DFT results

Formula & Case & Method & Remark & Result \\
\hline
cassiterite (tin dioxide) & zinc substituting for tin ($\mathrm{Zn_{Sn}}$), net spin moment: 2 μB for charge 0, 1 μB for charge -1 & DD-r2SCAN & the same atoms are lower as another defect; such values missed their lab check & relaxation energy (charge 0, from the geometry of charge -1) 1.23 eV; Huang Rhys factor (charge 0, from the geometry of charge -1) 40; effective phonon energy (charge 0, along the 0/-1 configuration coordinate) 26 meV; relaxation energy (charge -1, from the geometry of charge 0) 1.38 eV; Huang Rhys factor (charge -1, from the geometry of charge 0) 40; effective phonon energy (charge -1, along the 0/-1 configuration coordinate) 30 meV \\
hexagonal gallium nitride & zinc substituting for gallium paired with a vacancy on the nitrogen sublattice ($\mathrm{Zn_{Ga}}$–$\mathrm{V_{N}}$), net spin moment: 1 μB for charge +1, 0 μB for charge 0 & HISS & one charge is never the lowest (negative U); such values missed their lab check & relaxation energy (charge +1, from the geometry of charge 0) 0.98 eV; Huang Rhys factor (charge +1, from the geometry of charge 0) 39; effective phonon energy (charge +1, along the +1/0 configuration coordinate) 22 meV; relaxation energy (charge 0, from the geometry of charge +1) 1.04 eV; Huang Rhys factor (charge 0, from the geometry of charge +1) 38; effective phonon energy (charge 0, along the +1/0 configuration coordinate) 25 meV \\